Calculated properties

formula & space group & case & theory & remark & result & measured \\
\hline
Ba2Au & Cmce, #64 & - & AM05 & doubtful: it relaxed to a cell whose proportions differ from the given one's by over 8% & minimum optical phonon frequency ω_min at the Γ point (imaginary modes negative) 18.91 cm-1 & - \\
Ta2Al & P63/mmc, #194 & - & GGA-PBEsol & - & lattice parameter along the a axis 4.614 Å; cell parameter along the c axis 5.449 Å; volumetric mass density 12.86 g/cm3; average nearest-neighbor distance 2.684 Å & Ta2Al (P42/mnm): density 12.774 g/cm³ (X-ray) \\
Cd2InAl3O8 & R-3m & - & GGA-PBEsol & - & second-order elastic constant C13 114.3 GPa; second-order elastic constant C33 359.2 GPa; second-order elastic constant C44 55.27 GPa; Poisson's ratio (Voigt–Reuss–Hill average) 0.325; longitudinal sound speed in the polycrystalline material 6.651 km/s; polycrystalline transverse sound velocity 3.384 km/s & - \\
BaMn2PbGe & Cmcm, #63 & - & HSE & not the ground state & calculated bandgap 0.0 eV & - \\
NiSiP & F-43m, #216 & - & WC & - & DOS near E_F (about ±0.2 eV) 0.579 states/eV per atom; mean Fermi velocity ⟨v_F⟩ 5.342 10⁵ m/s & - \\
Al4Se3Po2 & C2/m, #12 & - & r2SCAN-L & - & DOS near E_F (about ±0.2 eV) 0.278 states/eV per atom & - \\
Ti3Pt2PdCu2Al & Amm2, #38 & - & SevenNet-l3i5 (machine-learned potential) & - & shear modulus (VRH average) 32.39 GPa; VRH-averaged elastic modulus E 90.41 GPa; Poisson's ratio (Voigt–Reuss–Hill average) 0.396; longitudinal sound speed in the polycrystalline material 4.370 km/s; polycrystalline transverse sound velocity 1.815 km/s; θ_D^el 248.4 K & - \\
AgLiCdO2 & C2/m, #12 & - & LDA & doubtful: it includes the strain energy of another functional's geometry & formation energy -1.1 eV atom⁻¹ & - \\
Mg2HgGe & Fm-3m & - & PET-OMAD-S (machine-learned potential) & - & volume 20 Å³ per atom & - \\
Cu3Ti-type Cu3Sn & - & +4.5% [010]/[100] shear strain & r²SCAN & without LO-TO splitting & ω_max(Γ) 223 cm-1 & - \\
TlPS3 & Immm, #71 & - & GGA-PBEsol & - & formation energy -0.3 eV atom⁻¹ & - \\
Sr2AlVO6 & Fm-3m, #225 & - & r²SCAN & - & calculated lowest direct bandgap 1.611 eV & - \\
NiBi2 & C2/m, #12 & - & GGA-PBEsol & - & calculated bandgap 0.0 eV & - \\
SrAg2Te2 & P-3m1 & - & HSE & doubtful: the cell is unstable against strain in DFT & B_0 41 GPa & - \\
RbAu3Si & R3m, #160 & +1.5% equibiaxial strain in (11-20), other strain components zero & N12 & - & E_strain 4.084 meV per atom; ⟨σ_∥⟩ (tension positive) 1.911 GPa & - \\
strontium peroxide & Cmcm, #63 & uniaxial strain ∥ [100]: -1% & HSE06+BSE & - & binding energy of the lowest Q = 0 exciton 2.551 eV & - \\
Rb2ScAgCl6 & Fm-3m, #225 & - & HSE & - & minimum optical phonon frequency ω_min at the Γ point (imaginary modes negative) -39.43 cm-1 & - \\
MgHg4STe4 & I-4m2 & - & N12 & - & minimum optical phonon frequency ω_min at the Γ point (imaginary modes negative) 10.14 cm-1 & - \\
Mg4AuCu & I422, #97 & - & PET-MAD-S 1.6 (machine-learned potential) & - & minimum optical phonon frequency ω_min at the Γ point (imaginary modes negative) 105.8 cm-1 & - \\
SrFe2S4 & I4/m, #87 & - & HSE & - & net magnetization 0.0 μ_B/atom & - \\
Sc4Zr2Bi2ON & I4/mmm, #139 & - & PET-OMat-S (machine-learned potential) & without LO-TO splitting & ω_max(Γ) 455 cm-1 & - \\
ordered ZnS0.25Se0.75 & I-42m, #121 & - & r²SCAN & - & lattice parameter along the a axis 5.596 Å; cell parameter along the c axis 11.19 Å; volumetric mass density 5.029 g/cm3; average nearest-neighbor distance 2.386 Å & - \\
NbAuAl & P-6m2, #187 & cell parameters taken from HfAuAl & GAM & without LO-TO splitting & ω_max(Γ) 322 cm-1 & - \\
Pd2Co5NiGe4 & Fmm2, #42 & - & GGA-PBEsol & - & volumetric mass density 9.393 g/cm3; average nearest-neighbor distance 2.349 Å; lattice parameter along the a axis 7.074 Å; b 7.078 Å; cell parameter along the c axis 12.10 Å; ⟨d_NN⟩ (Pd site, 9-fold coordination) 2.654 Å & - \\